DFT results

r²SCAN predicts that a neutral vacancy on the tungsten sublattice (VW) in monoclinic Ni2Pt2W [C2/m] (30-atom cell, chemical potentials of the pure elements) has an energy of formation of 3.06 eV.
HSE06 predicts that a neutral vacancy on the phosphorus sublattice (VP) (site 5 of 5) in monoclinic Ga2In4P5As [Cm] (36-atom cell, chemical potentials of the pure elements) (remark: doubtful: it includes the strain energy of another functional's geometry) has an energy of formation of 3.24 eV.
r2SCAN+rVV10 predicts that a neutral tantalum-on-iridium antisite defect (TaIr) in tetragonal Co6IrTa [P4/mmm] (32-atom cell, chemical potentials of the pure elements) (remark: doubtful: it includes the strain energy of another functional's geometry) has an energy of formation of -0.45 eV.
optB86b-vdW gives neutral interstitial phosphorus (P_{i}) in orthorhombic ZnP2O4H4 [Pmma] (44-atom cell, chemical potentials of the pure elements) (remark: doubtful: it includes the strain energy of another functional's geometry) an energy of formation of 1.53 eV.
HSE06 predicts that a neutral aluminum-on-silver antisite defect (Al_{Ag}) in tetragonal Al2AgV [P4/mmm] (32-atom cell, chemical potentials of the pure elements) (remark: doubtful: it includes the strain energy of another functional's geometry) has an energy of formation of 1.06 eV.
r²SCAN gives a neutral aluminum-on-silver antisite defect (AlAg) (12-fold site) in hexagonal AlAg2 [P-62m] (27-atom simulation cell, Al-rich chemical potentials) an energy of formation of 0.48 eV.
r²SCAN gives a neutral Zn-on-Hg antisite (next to 1 S and 3 Se) in HgZn2S2Se [P3m1] (36-atom cell, from the pure elements) an energy of formation of -1.62 eV.
PBEsol predicts that a neutral C vacancy (next to 4 Si) in Ti2Si3C5 [Imm2] (50-atom cell, from the pure elements) has an energy of formation of 2.20 eV.
r2SCAN+rVV10 gives a neutral Sn vacancy (next to 3 Ge and 1 Sn) in SnSiGe2 [Pm] (32-atom cell, from the pure elements) an energy of formation of 2.38 eV.
MACE-MPA-0 (machine-learned potential) predicts that a neutral Cu-on-Au antisite in AuCu4Si [C2/m] (24-atom cell, from the pure elements) has an energy of formation of 0.24 eV.
HSE06 predicts that a neutral silver-on-indium antisite defect (AgIn) in tetragonal Ga2InAg [P4/mmm] (32-atom cell, chemical potentials of the pure elements) (remark: doubtful: it includes the strain energy of another functional's geometry) has an energy of formation of 0.02 eV.
SOGGA predicts that neutral interstitial tellurium (Te_{i}) in trigonal Hf4Se7Te [P3m1] (36-atom cell, chemical potentials of the pure elements) (remark: doubtful: it includes the strain energy of another functional's geometry) has an energy of formation of 1.65 eV.